First-principles data

compound & system & method & remark & principal ¹¹B hyperfine value (smallest in size) [MHz] & principal ¹¹B hyperfine value (middle in size) [MHz] & principal ¹¹B hyperfine value (largest in size) [MHz] & core-polarization part of the isotropic ¹¹B hyperfine coupling [MHz] \\
\hline
h-BN & H_i-B_N, at the measured lattice, charge 0, spin 1/2, about Cs symmetry, nucleus: B with 1 H at 1.38 Å, 2 N at 1.43 Å and 1 B at 1.69 Å, 1.69 Å from the atom with the most spin & HSE06 & in a test radical the isotropic part was over 25% off the all-electron value & 101 & 101 & 162 & -19.6 \\